First-principles data

Formula	Symmetry	Case	Functional	Remark	Result
ilmenite-type lithium niobate	R-3	carbon substitutional on oxygen	r²SCAN with HSE06 band edges	-	unpaired electrons (charge +4) 0.00; unpaired electrons (charge +3) 1; unpaired electrons (charge +2) 0.00; unpaired electrons (charge -2) 0.00
Mg3O4Zn	Cmmm	zinc interstitial	r²SCAN with HSE06 band edges	further charges may be stable	unpaired electrons (charge +2) 0.00; unpaired electrons (charge +1) 1
Ac2BiRb3S6	C2/m	actinium-on-rubidium antisite defect, Wyckoff position 4g (0, 0.33, 0)	r²SCAN+rVV10 with HSE06 band edges	further charges may be stable	unpaired electrons (charge +2) 0.00; unpaired electrons (charge +1) 1; unpaired electrons (charge 0) 0.00
K2Ca6Si4O15	P2/c	Si vacancy, site 4g at 0.22 0.21 0.24	r²SCAN with HSE06 band edges	-	unpaired electrons (charge +1) 1; unpaired electrons (charge 0) 0.00; unpaired electrons (charge -1) 1; unpaired electrons (charge -2) 0.00; unpaired electrons (charge -3) 1; unpaired electrons (charge -4) 0.00
O4Rb2TbY	P-3m1	vacant oxygen site, Wyckoff position 2d (1/3, 2/3, 0.59)	r²SCAN with HSE06 band edges	further charges may be stable	unpaired electrons (charge +2) 0.00; unpaired electrons (charge +1) 1; unpaired electrons (charge 0) 0.00
AgRbSe4	P212121	fluorine substitutional on selenium, Wyckoff site 4a, x = 0.19, y = 0.86, z = 0.1	r²SCAN+rVV10 with HSE06 band edges	further charges may be stable	unpaired electrons (charge +1) 0.00; unpaired electrons (charge 0) 1; unpaired electrons (charge -1) 0.00
zirconium tetrafluoride (ZrF4)	P21/c	lithium at an interstitial site	r²SCAN with HSE06 band edges	further charges may be stable	unpaired electrons (charge +1) 0.00; unpaired electrons (charge 0) 1
As4La2O9	P-1	vacant oxygen site, Wyckoff position 2i (0.15, 0.6, 0.64)	r²SCAN with HSE06 band edges	further charges may be stable	unpaired electrons (charge +2) 0.00; unpaired electrons (charge 0) 0.00; unpaired electrons (charge -1) 1; unpaired electrons (charge -2) 0.00
CdF6Pd	R-3	fluorine interstitial	r²SCAN with HSE06 band edges	-	unpaired electrons (charge +1) 0.00; unpaired electrons (charge 0) 1; unpaired electrons (charge -1) 0.00
BCaGaO4	Ccc2	oxygen interstitial	r²SCAN with HSE06 band edges	-	unpaired electrons (charge +1) 1; unpaired electrons (charge 0) 0.00; unpaired electrons (charge -1) 1; unpaired electrons (charge -2) 0.00
calcite-type scandium borate	-	vacant scandium site	r²SCAN with HSE06 band edges	-	unpaired electrons (charge -2) 1; unpaired electrons (charge -3) 0.00
ZnSb2O4	P42/mbc	Zn vacancy	r²SCAN with HSE06 band edges	-	unpaired electrons (charge -1) 1; unpaired electrons (charge -2) 0.00
Bi2F2O9Rb2Se3	Cm	nitrogen substitutional on oxygen, Wyckoff site 2a, x = 0.94, y = 0, z = 0.42	r²SCAN with HSE06 band edges	-	unpaired electrons (charge 0) 1; unpaired electrons (charge -1) 0.00
kesterite BeCu2Se4Sn	-	lithium substitutional on beryllium	r²SCAN with HSE06 band edges	-	unpaired electrons (charge 0) 1; unpaired electrons (charge -1) 0.00
Hf3O8Zr	P-1	hafnium interstitial	r²SCAN with HSE06 band edges	-	unpaired electrons (charge +4) 0.00; unpaired electrons (charge +3) 1; unpaired electrons (charge +2) 0.00; unpaired electrons (charge +1) 1; unpaired electrons (charge 0) 0.00; unpaired electrons (charge -1) 1
Ca4TiN4	P-1	C on N's site, site 2i at 0.12 0.17 0.57	r²SCAN with HSE06 band edges	-	unpaired electrons (charge +1) 2; unpaired electrons (charge 0) 1; unpaired electrons (charge -1) 0.00
YF3	P63/m	interstitial F	r²SCAN with HSE06 band edges	-	unpaired electrons (charge +1) 0.00; unpaired electrons (charge 0) 1; unpaired electrons (charge -1) 0.00
alpha-tin selenide	Pnma	arsenic substitutional on selenium	r²SCAN+rVV10 with HSE06 band edges	-	unpaired electrons (charge 0) 1; unpaired electrons (charge -1) 0.00
O9V2Zn4	P21	vanadium interstitial	r²SCAN with HSE06 band edges	further charges may be stable	unpaired electrons (charge +5) 0.00; unpaired electrons (charge +4) 1; unpaired electrons (charge +3) 2; unpaired electrons (charge +2) 3; unpaired electrons (charge +1) 4
löllingite (iron diarsenide)	-	oxygen substitutional on arsenic	r²SCAN with HSE06 band edges	-	unpaired electrons (charge +1) 2
WO(P2O7)	C2/m	Mo on W's site	r²SCAN+rVV10 with HSE06 band edges	Its formation energy is below zero at every Fermi level, so either the crystal takes up this defect in bulk, or a competing phase that would limit it isn't listed	unpaired electrons (charge 0) 0.00; unpaired electrons (charge -1) 1
O12WY6	R-3	fluorine substitutional on oxygen, site (0.03, 0.22, 0.4), multiplicity 18, Wyckoff letter f	r²SCAN with HSE06 band edges	-	unpaired electrons (charge +1) 0.00; unpaired electrons (charge 0) 1
AgAs2Ga3Se2	P-4m2	manganese substitutional on gallium, 2f position, fractional coordinates 0.5, 0.5, 0.26	r²SCAN with HSE06 band edges	-	unpaired electrons (charge 0) 4; unpaired electrons (charge -1) 5
AgGaP2Se6	P-31c	P vacancy	r²SCAN+rVV10 with HSE06 band edges	-	unpaired electrons (charge +1) 0.00; unpaired electrons (charge 0) 1; unpaired electrons (charge -1) 0.00